hexagonal Zn2SSe in P6_3mc, (10-10) surface plane, 10.1 Å film; DFT (PBEsol); mean distance to the nearest neighbour: 2.299 Å; distance between the film's outermost nuclei: 9.664 Å; shortest distance between two atoms: 2.240 Å
monoclinic B2NP in Cm, silicon dopant on a nitrogen site (site 1 of 3), 1 in 8; DFT (PBEsol) (remark: doubtful: it includes the strain energy of another functional's geometry); substitution energy: 2.2 eV
monoclinic ZnMg2Cl6 in C2/m, sheet, 1 layer; HSE06@PBE; computed band gap: 6.3 eV
InGaAl2Sb4 in I-42m; TPSS; formation energy: -0.1 eV per atom
HfSnSe2Te2 in Pm, sheet, 1 layer; PBE+D3(BJ); cleavage energy: 0.4 J/m²
monoclinic MoSnO5 in P2_1/m; vdW-DF-C09; computed band gap: 2.1 eV
monoclinic Th3B2C3 in P2/m, sulfur dopant on a boron site, 1 in 8; MACE-MPA-0 (machine-learned potential); substitution energy: -0.6 eV
LiLaSnP2 in Pmmm, neutral Sn vacancy, 30-atom cell; DFT (PBEsol); mean outward shift of the defect site's first shell of neighbours: -0.143 Å; largest shift of a host atom: 0.312 Å
tetragonal Ni2YB2C in I4/mmm; DFT (PBE); volume: 11 Å³ per atom
orthorhombic RuWO4 in Cmmm, (100) surface plane, 10.2 Å film; r2SCAN meta-GGA; density of states within about 0.2 eV of the Fermi level: 0.567 states/eV per atom
trigonal TaNI in P3m1, sheet, 1 layer; PBE+D3(BJ); formation energy: -0.3 eV per atom
hexagonal Hg3Ca3As2P in P-62m; revPBE+D3(BJ) (remark: doubtful: it includes the strain energy of another functional's geometry); energy of mixing from CaHgAs and CaHgP in the P-62m structure: 0.509 meV/atom
NiAl, (110) film, about 10 Å thick, with Sn for the outermost Al; RPBE; work function: 3.8 eV
Pd3P2S8 in P-3m1, Sn substituting for P, 1 in 4; PBE+D3(BJ); substitution energy: 1.1 eV
orthorhombic Cr2TiSi6 in C222, (001) surface plane, 19.0 Å film; rVV10 (remark: doubtful); computed band gap: 0.0 eV
TiCo, (110) film, about 8 Å thick, with Mn for the outermost Ti; DFT (PBEsol); work function: 4.6 eV
Co2P in Pnma, (001) surface, 13.1 Å film; DFT (PBEsol); work function: 4.9 eV
monoclinic SnGeW2O10 in Pm; SevenNet-0 (machine-learned potential) (remark: doubtful: the cell and its end members may not have kept one structure); energy of mixing from SnWO5 and GeWO5 in the Pmc21 structure: 29.98 meV/atom
rhombohedral Zr3CN in R3c, neutral nitrogen self-interstitial, 30-atom cell, from the pure elements; DFT (PBE); formation energy: -3.3 eV
B1 BaTe, (110) surface plane, 19.7 Å film; AM05; electron affinity: 2.6 eV; vs measured: BaTe (cubic, Fm-3m): electron affinity = 1.43 eV (298 K)
tetragonal Co2ThAs2 in P4/nmm, (100) surface plane, 8.3 Å film; DFT (PBEsol); magnetic moment: 0.1 μB per atom
BiSbSe3 in R3m, sheet, 2 layers; HSE06 hybrid DFT (remark: doubtful); electron affinity: 4.9 eV
orthorhombic InSc5N6 in Cmmm, neutral scandium-site vacancy (site 3 of 3), 24-atom cell, from the pure elements; PET-OMat-S (machine-learned potential); formation energy: 8.9 eV
GaSb, tin dopant on an antimony site, 1 in 16; DFT (PBE) (remark: doubtful); net spin moment of the cell: 0.198 μB; largest spin moment on one atom: 0.009 μB